crystal, space group, system, method, result
Co3Pt5, Cmmm, interstitial N, DFT (r2SCAN), binding energy of one added N atom -2.00 eV; volume that one added N atom takes up 9.3 Å³; change of the cell's net moment with one N atom added -1.61 μB
Pt3 S4 Sm1, "Pm-3n, #223", -, DFT (r2SCAN), volume 19 Å³ per atom
Hf4 N5 Nb1, "R-3m, #166", -, DFT (r2SCAN), volume 11 Å³ per atom
Cu3 In3 O8, "P21/c, #14", -, DFT (r2SCAN), formation energy -1.3 eV per atom